Computed values

Sc2LiCuO4 (R-3m), 1 + 1 superlattice / HSE06 / cell volume per atom: 12.7 Å3/atom